Computed values

With optB88-vdW//rev-vdW-DF2, we obtain for *CF3C(O)2CHC(CF3)O + *O → *CF3C(O)2CC(CF3)O + *OH on Ir(100) (remark: the same calculation in rev-vdW-DF2 missed its lab check) an E_act vs. separately adsorbed reactants of 1.08 eV.
With rev-vdW-DF2, we obtain for the reaction of adsorbed cyclo[CCCH2CHCCHCHCH] with adsorbed O to adsorbed cyclo[CCCHCHCCHCHCH] and OH on Rh(100) (remark: this method missed its lab check) an E_act vs. separately adsorbed reactants of 1.13 eV.